Calculated properties

| Formula | Symmetry | Method | Average volume per atom [Å3/atom] |
|---|---|---|---|
| BaVAg6 | P4/nmm, #129 | DFT-r2SCAN | 21.4 |
| CoRhSi | Cmcm, #63 | DFT-r2SCAN | 12.1 |